Compound  Symmetry  System  Theory  Result
Al4 Cu2 Ni1 Pt1  Pmmm  -  DFT (PBE)  maximum first-shell bond length around aluminum 3.145 Å
Cr5 Fe7 Y1  Imm2  +2% biaxial strain in the (001) plane, other dimensions held  DFT (PBEsol)  magnetization M 0.6 μB/atom